First-principles data

crystal & symmetry & case & functional & remark & result \\
\hline
Sc2TiB6 & P6/mmm & (10-10) surface, 13.9 Å film & r2SCAN+D3(BJ)-ATM & - & electronic density of states near the Fermi level (within about 0.2 eV) 0.302 states/eV per atom \\
monoclinic CaSc$_{2}$Zn$_{9}$(100) surface & C2/m, No. 12 & 12.8 Å thick & HISS & - & electronic density of states near the Fermi level (within about 0.2 eV) 0.397 states/eV per atom \\
monoclinic cobalt monosilicide(100) surface & P2$_{1}$/c, No. 14 & 7.6 Å thick & HSE06 & - & electronic density of states near the Fermi level (within about 0.2 eV) 0.212 states/eV per atom \\
inverse Heusler Mn$_{2}$CoGe & F$\bar{4}$3m, No. 216 & - & PBEsol & doubtful & electronic density of states near the Fermi level (within about 0.2 eV) 0.837 states/eV per atom; ⟨v$_{F}$⟩ 1.237 10⁵ m/s; spin polarization around the Fermi energy 97.01 %; largest atomic spin magnetic moment 2.651 Bohr magnetons \\
tetragonal YTiNbIr$_{2}$(100) surface & I$\bar{4}$m2, No. 119 & 6.5 Å thick & r2SCAN+SOC & - & electronic density of states near the Fermi level (within about 0.2 eV) 0.953 states/eV per atom \\
tetragonal Ti$_{2}$W(110) surface & I4/mmm, No. 139 & 13.5 Å thick & v2-sregTM & - & electronic density of states near the Fermi level (within about 0.2 eV) 1.546 states/eV per atom \\
orthorhombic TiNi$_{2}$CuAl$_{2}$(010) surface & Amm2, No. 38 & 4.2 Å thick & r²SCAN & - & electronic density of states near the Fermi level (within about 0.2 eV) 0.720 states/eV per atom \\
tetragonal Ni$_{8}$Cu(110) surface & I4/mmm, No. 139 & 10.4 Å thick & PBEsol & - & electronic density of states near the Fermi level (within about 0.2 eV) 1.679 states/eV per atom; spin polarization around the Fermi energy -78.30 %; largest atomic spin magnetic moment 0.727 Bohr magnetons \\
orthorhombic LaIrIn$_{2}$(010) surface & Cmcm, No. 63 & 5.1 Å thick & BEEF-vdW & - & electronic density of states near the Fermi level (within about 0.2 eV) 0.957 states/eV per atom \\
KZrTe$_{2}$ & - & (11$\bar{2}$0) surface slab, thickness ≈ 8 Å, indices referred to the ordered cell, Rb substituted for the outermost K & r²SCAN & - & electronic density of states near the Fermi level (within about 0.2 eV) 0.547 states/eV per atom \\
Cr3C & Pnma & (001) surface, 6.7 Å film & r2SCAN+rVV10 & - & electronic density of states near the Fermi level (within about 0.2 eV) 0.648 states/eV per atom \\
rhombohedral PtCu$_{6}$(11$\bar{2}$0) surface & R$\bar{3}$, No. 148 & 10.2 Å thick & r²SCAN & - & electronic density of states near the Fermi level (within about 0.2 eV) 0.352 states/eV per atom \\